compound	symmetry	functional	result
LaY2Bi3	P-3m1, #164	r2SCAN+rVV10	number of electrons in occupied 6p states per Bi atom 3.8; band center ε_6p − EF of occupied Bi states -2.10 eV
Ca2CuZn4Si3	P-4m2	r2SCAN meta-GGA	number of electrons in occupied 3d states per Cu atom 9.8; band center ε_3d − EF of occupied Cu states -3.00 eV; number of electrons in occupied 3d states per Zn atom 9.9; band center ε_3d − EF of occupied Zn states -7.79 eV; number of electrons in occupied 3p states per Si atom 4.1; band center ε_3p − EF of occupied Si states -3.03 eV
Sr2Ir4InSb3	P-4m2	r2SCAN meta-GGA	number of electrons in occupied 5d states per Ir atom 8.3; band center ε_5d − EF of occupied Ir states -2.72 eV; number of electrons in occupied 5s states per In atom 1.3; band center ε_5s − EF of occupied In states -6.12 eV; number of electrons in occupied 5p states per In atom 2.2; band center ε_5p − EF of occupied In states -3.60 eV
LiCeZrN3	P21/m, #11	r2SCAN meta-GGA	number of electrons in occupied 5d states per Ce atom 1.7; DOS-weighted average of E − E_VBM over occupied Ce 5d states -2.40 eV; number of electrons in occupied 4f states per Ce atom 0.9; DOS-weighted average of E − E_VBM over occupied Ce 4f states -1.04 eV; number of electrons in occupied 4d states per Zr atom 2.2; DOS-weighted average of E − E_VBM over occupied Zr 4d states -2.40 eV
Ni5GeP2	Immm, #71	r2SCAN meta-GGA	number of electrons in occupied 3p states per P atom 3.7; band center ε_3p − EF of occupied P states -5.36 eV
Sc3Pd2CuAl3	P-62m	r2SCAN meta-GGA	number of electrons in occupied 3p states per Al atom 2.5; band center ε_3p − EF of occupied Al states -2.67 eV
RbNa2Ge2Br7	Imm2	r2SCAN+rVV10	number of electrons in occupied 4p states per Rb atom 6.0; DOS-weighted average of E − E_VBM over occupied Rb 4p states -10.87 eV; number of electrons in occupied 4s states per Ge atom 1.9; DOS-weighted average of E − E_VBM over occupied Ge 4s states -6.82 eV; number of electrons in occupied 4p states per Ge atom 1.7; number of electrons in occupied 4p states per Br atom 5.5
Sc2InP	R-3m, #166	r2SCAN meta-GGA	number of electrons in occupied 3d states per Sc atom 1.8; band center ε_3d − EF of occupied Sc states -2.14 eV; number of electrons in occupied 5s states per In atom 1.4; band center ε_5s − EF of occupied In states -5.14 eV; number of electrons in occupied 5p states per In atom 2.3; band center ε_5p − EF of occupied In states -1.75 eV
BaGa4Se7	Pmn21, #31	r2SCAN+rVV10	number of electrons in occupied 5p states per Ba atom 6.0; DOS-weighted average of E − E_VBM over occupied Ba 5p states -12.93 eV; number of electrons in occupied 4s states per Ga atom 1.0; DOS-weighted average of E − E_VBM over occupied Ga 4s states -7.07 eV; number of electrons in occupied 4p states per Ga atom 1.7; number of electrons in occupied 4p states per Se atom 4.6
Ni2IrZnB	P4/mmm, #123	r2SCAN meta-GGA	number of electrons in occupied 3d states per Ni atom 8.9; band center ε_3d − EF of occupied Ni states -1.86 eV; number of electrons in occupied 5d states per Ir atom 8.2; band center ε_5d − EF of occupied Ir states -3.25 eV; number of electrons in occupied 3d states per Zn atom 10; band center ε_3d − EF of occupied Zn states -6.96 eV
Ba3Ni3Ga8	Immm, #71	r2SCAN meta-GGA	number of electrons in occupied 4p states per Ga atom 2.4; band center ε_4p − EF of occupied Ga states -2.98 eV
Pa(SO4)2Cl	P-3m1, #164	r2SCAN meta-GGA	number of electrons in occupied 3p states per Cl atom 5.2; DOS-weighted average of E − E_VBM over occupied Cl 3p states -1.12 eV; number of electrons in occupied 2p states per O atom 4.7; DOS-weighted average of E − E_VBM over occupied O 2p states -3.17 eV